DFT results

| Crystal | Case | Theory | Remark | Result |
|---|---|---|---|---|
| isolated slab with 8 metal-atom layers built from bulk ferroelectric Pca21 ZrO$_{2}$ in the (011) orientation | polar direction c, 38 Å² surface cell with 2 F⁻ attached to the positive face and 2 O exchanged for F on the negative face | r²SCAN+rVV10 | not checked against measurements; it may have no barrier to the lower form; only metastable | layer-averaged bond length for cation layer 1 (layer 1 at the positive polar face) 2.085 Å; layer-averaged bond length for cation layer 2 (layer 1 at the positive polar face) 2.144 Å; layer-averaged bond length for cation layer 3 (layer 1 at the positive polar face) 2.146 Å; layer-averaged bond length for cation layer 4 (layer 1 at the positive polar face) 2.159 Å; layer-averaged bond length for cation layer 5 (layer 1 at the positive polar face) 2.161 Å; layer-averaged bond length for cation layer 6 (layer 1 at the positive polar face) 2.151 Å |
| isolated slab with 5 metal-atom layers built from bulk ferroelectric Pca21 Hf$_{0.5}$Zr$_{0.5}$O$_{2}$ in the (111) orientation | P along c, Hf and Zr ordered on alternate planes, F substituted for 2 O per 45 Å² on each face, 2 F per O removed | r²SCAN+rVV10 | not checked against measurements | layer-averaged bond length for cation layer 1 (layer 1 at the positive polar face) 2.125 Å; layer-averaged bond length for cation layer 2 (layer 1 at the positive polar face) 2.133 Å; layer-averaged bond length for cation layer 3 (layer 1 at the positive polar face) 2.132 Å; layer-averaged bond length for cation layer 4 (layer 1 at the positive polar face) 2.128 Å; layer-averaged bond length for cation layer 5 (layer 1 at the positive polar face) 2.097 Å |